a Si dangling bond (backed by two O and one Si) with added CH3 near the interface of SiO2 on Si0.75Ge0.25(110) strained to Si (at a depth of 1.4 Å in amorphous SiO2 from interface 1) was studied in HSE06 (remark: one site in one model; the site was built around H, so may be tight; a lower structure may be missing; not checked against measurements), where its passivation reaction energy (negative if exothermic) exchanging atoms with graphite and H2 molecules (Fermi level at mid-gap of Si0.75Ge0.25) equals -2.06 eV and its passivation reaction energy (negative if exothermic) from CH4, releasing 1/2 H2, Fermi level at mid-gap of Si0.75Ge0.25 equals -0.69 eV.